First-principles data

Formula  Case  Theory  Remark  Adsorption energy (negative if bound) [eV]
MoCl₄ on the (110) surface of molybdenum precovered with 10.7 CO species per nm²  1.12 nm² of surface per periodic cell  optB88-vdW//rev-vdW-DF2  the same calculation in rev-vdW-DF2 missed its lab check on clean surfaces; it may split as it lands; a ligand has nearly left the adsorbed molecule  -1.18